| Crystal | Symmetry | System | Functional | Specific surface energy [J/m²] |
|---|---|---|---|---|
| Ti5CuBi3 | P63/mcm | (21-30) surface | r2SCAN+rVV10 | 1.42 |
| (111) TiW surface | Cmmm | - | r2SCAN | 2.54 |
| Sc2AlSi2 | P4/mbm | (301) surface | r2SCAN | 1.45 |
| Mn4FeGe3 | P-31m | (0001) surface | r2SCAN | 1.27 |
| (111) HfCuSi$_2$ surface | P4/nmm | - | r2SCAN | 1.65 |
| (013) WFeB surface | Pnma | - | r2SCAN | 3.40 |
| (112) TiCuSiAs surface | P4/nmm | - | r2SCAN | 1.29 |